ωB97X-D3(BJ) run on gas-phase conversion of TiI4 to Ti(SiH3)I3 via silylation by Si2H6 with release of SiH3I finished: Ti-Si distance (new bond in the first product) = 2.50 Å, Ti-Si Mayer bond order (new bond in the first product) = 0.95, Hirshfeld charge on the Ti in the first product = 0.18 e, Si-I distance (new bond in the second product) = 2.42 Å, Si-I Mayer bond order (new bond in the second product) = 1.14, Hirshfeld charge on the Si in the second product = 0.28 e